When La3Pt2Sn4 in C2/m, #12 is calculated with r2SCAN, the rigidity modulus is 30.0 GPa, the Young's modulus is 79.0 GPa, the Poisson ratio (ν) is 0.32, the ρ is 8.63 g/cc, the bulk modulus is 64.3 GPa and the universal elastic anisotropy index is 0.73.